Calculated properties

| Compound | Space group | Functional | Remark | Formation energy [eV per atom] |
|---|---|---|---|---|
| rhombohedral C6H18B3Cl6N3Si3 | R3c | HSE06+D3(BJ) | - | -0.62 |
| tetragonal TiTe3 | P4/mmm | LDA | - | -0.01 |
| rhombohedral CsReF6 | R-3 | optB86b-vdW | doubtful: it includes the strain energy of another functional's geometry | -2.46 |
| ZrTi2Pt | Ama2 | r²SCAN+rVV10 | - | -0.63 |